{"compound": "TiHf2SiO8", "space_group": "I-4m2", "method": "r2SCAN meta-GGA", "remark": "without LO-TO splitting", "highest zone-center phonon [cm-1]": 970}
{"compound": "ZnAuCuGeS4", "space_group": "I-4", "method": "r2SCAN meta-GGA", "remark": "without LO-TO splitting", "highest zone-center phonon [cm-1]": 350}
{"compound": "LiCuHgSiS4", "space_group": "I-4", "method": "PET-MAD-S 1.6 (machine-learned potential)", "remark": "without LO-TO splitting", "highest zone-center phonon [cm-1]": 501}
{"compound": "AsSBr", "space_group": "P2_1/m", "method": "PBEsol+D3", "remark": "without LO-TO splitting", "highest zone-center phonon [cm-1]": 324}